Simulation summary

Task: estimate the DFT (PBEsol) result for Zn2Pb2AsP2Sb (C2) (remark: without LO-TO splitting).
Answer: top zone-centre optical mode 311 cm^-1

Task: estimate the Stillinger-Weber (force field) result for Cd3Zn3SeTe5 (P3m1, No. 156) (uniaxial [0001] strain of +2%) (remark: without LO-TO splitting).
Answer: top zone-centre optical mode 288 cm^-1

Task: estimate the r2SCAN+D3(BJ) result for HgNO2 (P2_1/c, No. 14) (remark: without LO-TO splitting).
Answer: top zone-centre optical mode 1417 cm^-1

Q: What does HSE12s give for ScHfN (P-6m2, No. 187) (remark: without LO-TO splitting)?
A: The top zone-centre optical mode is 561 cm^-1.